First-principles data

Calculations on a stack of monoclinic HfO2(010) between Pt(111) electrodes with r2SCAN meta-GGA (remark: one small model of the interface) yield a ΔN_Bader/A of the electrode (positive for electrons gained) of 0.63 per nm².
With HSE06 hybrid DFT, we obtain for a stack of amorphous Al2O3 between TaN(001) electrodes (remark: one small model of the interface) a ΔN_Bader/A of the electrode (positive for electrons gained) of -0.47 per nm².